According to HSEsol, WMoPt2Al4 (space group Pmmm, orthorhombic) has a calculated VBM–CBM gap of 0.00 eV.
At the HSE12 level, La2Ag4ZnIn3 (space group Amm2, orthorhombic) (shear strain of +2.25% between the [100] and [010] directions) shows a strain energy of 1.607 meV per atom and a shear stress component of 0.903 GPa.
At the SCAN level, Ba3SrTaNbS9 (space group P3m1) (remark: doubtful: it includes the strain energy of another functional's geometry) shows a formation energy per atom of -1.78 eV per atom.
According to WC, Mg3InN (space group Pm-3m) has an average DOS within approximately ±0.2 eV of the Fermi level of 0.299 states/eV per atom.